Computed values

Task: estimate the GFN1-xTB (tight binding) result for orthorhombic AlB4N5 [Imm2].
Answer: shear modulus (Hill average) 221.9 GPa, Young's modulus (Hill average) 533.5 GPa, Poisson's ratio (Hill average) 0.202, Vickers hardness (empirical estimate) 33.51 GPa and longitudinal speed of sound in a polycrystal 13.26 km/s

Task: estimate the DFT-r2SCAN result for orthorhombic SnSi11 [Pmm2].
Answer: shear modulus (Hill average) 63.59 GPa, Young's modulus (Hill average) 154.6 GPa, Poisson's ratio (Hill average) 0.216, Vickers hardness (empirical estimate) 9.603 GPa and longitudinal speed of sound in a polycrystal 7.917 km/s

Q: What does DFT-PBEsol give for cubic InCu4Re [F-43m]?
A: The shear modulus (Hill average) is 57.32 GPa, the Young's modulus (Hill average) is 155.7 GPa, the elastic constant C11 is 241.1 GPa, the elastic constant C12 is 153.7 GPa, the elastic constant C44 is 68.72 GPa and the Poisson's ratio (Hill average) is 0.358.

Task: estimate the MACE-MPA-0 (machine-learned potential) result for Sr8Sb3As [Amm2].
Answer: shear modulus (Hill average) 17.85 GPa, Young's modulus (Hill average) 44.06 GPa, highest zone-centre vibration of the computed cell 131.5 cm⁻¹, energy of mixing from Sr2Sb and Sr2As in the I4/mmm structure 6.691 meV/atom, Poisson's ratio (Hill average) 0.234 and longitudinal speed of sound in a polycrystal 3.460 km/s

Q: What does MACE-MPA-0 (machine-learned potential) give for hexagonal AuHf4GeN2 [P-6m2]?
A: The shear modulus (Hill average) is 57.67 GPa, the Young's modulus (Hill average) is 153.3 GPa, the elastic constant C11 is 208.6 GPa, the elastic constant C12 is 96.04 GPa, the elastic constant C13 is 128.4 GPa and the elastic constant C33 is 239.6 GPa.

Task: estimate the PET-OMAD-S (machine-learned potential) result for CdZn6S7 [R3m].
Answer: shear modulus (Hill average) 30.23 GPa, Young's modulus (Hill average) 79.66 GPa, elastic constant C11 119.6 GPa, elastic constant C12 51.15 GPa, elastic constant C13 44.48 GPa and elastic constant C33 135.8 GPa

Q: What does SevenNet-l3i5 (machine-learned potential) give for Rh2AuZn3 [Cmmm]?
A: The shear modulus (Hill average) is 33.40 GPa, the Young's modulus (Hill average) is 93.38 GPa, the Poisson's ratio (Hill average) is 0.398, the longitudinal speed of sound in a polycrystal is 4.173 km/s, the transverse speed of sound in a polycrystal is 1.717 km/s and the elastic Debye temperature is 236.6 K.

Task: estimate the PET-MAD-S 1.6 (machine-learned potential) result for tetragonal SnZn2AuSr [I4mm].
Answer: shear modulus (Hill average) 19.03 GPa, Young's modulus (Hill average) 51.70 GPa, elastic constant C11 92.58 GPa, elastic constant C12 30.39 GPa, elastic constant C13 55.67 GPa and elastic constant C33 82.78 GPa

Task: estimate the PET-OMat-S (machine-learned potential) result for Sc6Au4AlIn [I4/mmm].
Answer: shear modulus (Hill average) 32.61 GPa, Young's modulus (Hill average) 87.05 GPa, elastic constant C11 147.4 GPa, elastic constant C12 41.96 GPa, elastic constant C13 76.83 GPa and elastic constant C33 105.0 GPa

Task: estimate the SevenNet-0 (machine-learned potential) result for ScRhPd2 [P4/mmm].
Answer: shear modulus (Hill average) 39.34 GPa, Young's modulus (Hill average) 108.8 GPa, elastic constant C11 187.1 GPa, elastic constant C12 140.1 GPa, elastic constant C13 132.6 GPa and elastic constant C33 204.6 GPa

Task: estimate the DFT-PBEsol result for Cs2Ag2HfSeS3 [P1].
Answer: shear modulus (Hill average) 14.74 GPa, Young's modulus (Hill average) 37.20 GPa, highest zone-centre vibration of the computed cell 358.8 cm⁻¹, energy of mixing from Cs2Ag2HfSe4 and Cs2Ag2HfS4 in the C222 structure 0.751 meV/atom, Poisson's ratio (Hill average) 0.262 and longitudinal speed of sound in a polycrystal 2.907 km/s

Task: estimate the SevenNet-0 (machine-learned potential) result for In5P2As3 [C2].
Answer: shear modulus (Hill average) 20.09 GPa, Young's modulus (Hill average) 52.76 GPa, Poisson's ratio (Hill average) 0.314, Vickers hardness (empirical estimate) 3.033 GPa, longitudinal speed of sound in a polycrystal 3.812 km/s and transverse speed of sound in a polycrystal 1.987 km/s

Q: What does PET-MAD-S 1.6 (machine-learned potential) give for tetragonal AuMoHf2 [P4/mmm]?
A: The shear modulus (Hill average) is 56.15 GPa, the Young's modulus (Hill average) is 148.5 GPa, the elastic constant C11 is 211.3 GPa, the elastic constant C12 is 125.3 GPa, the elastic constant C13 is 93.07 GPa and the elastic constant C33 is 208.7 GPa.

Q: What does PET-OMAD-S (machine-learned potential) give for tetragonal ordered Mg0.5Cd0.5S [I-42d]?
A: The shear modulus (Hill average) is 16.61 GPa, the Young's modulus (Hill average) is 45.48 GPa, the elastic constant C11 is 69.99 GPa, the elastic constant C12 is 51.64 GPa, the elastic constant C13 is 51.90 GPa and the elastic constant C33 is 71.36 GPa.

Q: What does DFT-r2SCAN give for orthorhombic digallium tritelluride [Imm2]?
A: The shear modulus (Hill average) is 17.05 GPa, the Young's modulus (Hill average) is 41.94 GPa, the Poisson's ratio (Hill average) is 0.230, the longitudinal speed of sound in a polycrystal is 3.005 km/s and the transverse speed of sound in a polycrystal is 1.780 km/s.

Q: What does PET-MAD-S 1.6 (machine-learned potential) give for CdZn3SeS3 [Amm2]?
A: The shear modulus (Hill average) is 26.57 GPa, the Young's modulus (Hill average) is 70.30 GPa, the highest zone-centre vibration of the computed cell is 312.8 cm⁻¹, the Poisson's ratio (Hill average) is 0.323, the longitudinal speed of sound in a polycrystal is 4.689 km/s and the transverse speed of sound in a polycrystal is 2.399 km/s.

Task: estimate the PET-OMat-S (machine-learned potential) result for tetragonal Ru3Nb2Ca [P4/mmm].
Answer: shear modulus (Hill average) 66.81 GPa, Young's modulus (Hill average) 174.8 GPa, elastic constant C11 277.0 GPa, elastic constant C12 105.8 GPa, elastic constant C13 91.60 GPa and elastic constant C33 243.1 GPa

Q: What does DFT-PBEsol give for hexagonal barium monoxide [P6_3/mmc]?
A: The shear modulus (Hill average) is 14.65 GPa, the Young's modulus (Hill average) is 40.78 GPa, the elastic constant C11 is 77.14 GPa, the elastic constant C12 is 67.62 GPa and the elastic constant C13 is 40.37 GPa.
As measured, BaO (Fm-3m) has a shear modulus of 36 GPa (298 K).

Task: estimate the SevenNet-l3i5 (machine-learned potential) result for monoclinic Bi4CdMgBa4 [Cm].
Answer: shear modulus (Hill average) 6.42 GPa, Young's modulus (Hill average) 17.43 GPa, highest zone-centre vibration of the computed cell 193.4 cm⁻¹, energy of mixing from Ba2MgBi2 and Ba2CdBi2 in the Cmc21 structure -1.548 meV/atom, Poisson's ratio (Hill average) 0.358 and longitudinal speed of sound in a polycrystal 2.205 km/s

Task: estimate the MACE-MPA-0+D3(BJ) (machine-learned potential) result for tetragonal CuNa4KO2Se [P4/mmm].
Answer: shear modulus (Hill average) 14.15 GPa, Young's modulus (Hill average) 36.62 GPa, elastic constant C11 60.93 GPa, elastic constant C12 15.55 GPa, elastic constant C13 10.32 GPa and elastic constant C33 72.72 GPa

Task: estimate the optPBE-vdW result for tetragonal Ba2SrNBi [P4/mmm].
Answer: shear modulus (Hill average) 28.77 GPa, Young's modulus (Hill average) 69.34 GPa, elastic constant C11 75.50 GPa, elastic constant C12 18.38 GPa, elastic constant C13 20.94 GPa and elastic constant C33 81.37 GPa

Task: estimate the PET-OMat-S (machine-learned potential) result for tetragonal Cu2Au2ZrScMg2 [P-4m2].
Answer: shear modulus (Hill average) 30.44 GPa, Young's modulus (Hill average) 82.68 GPa, elastic constant C11 151.2 GPa, elastic constant C12 52.85 GPa, elastic constant C13 86.53 GPa and elastic constant C33 118.2 GPa

Q: What does DFT-PBEsol give for tetragonal CdBa3N2O [P4/mmm]?
A: The shear modulus (Hill average) is 31.14 GPa, the Young's modulus (Hill average) is 79.99 GPa, the elastic constant C11 is 92.76 GPa, the elastic constant C12 is 35.25 GPa and the elastic constant C13 is 39.78 GPa.

Task: estimate the PET-OMAD-S+D3(BJ) (machine-learned potential) result for trigonal Cu2InYO4 [P-3m1] (1 + 1 superlattice).
Answer: shear modulus (Hill average) 31.41 GPa, Young's modulus (Hill average) 87.19 GPa, highest zone-centre vibration of the computed cell 736.3 cm⁻¹, Poisson's ratio (Hill average) 0.388, longitudinal speed of sound in a polycrystal 5.435 km/s and transverse speed of sound in a polycrystal 2.325 km/s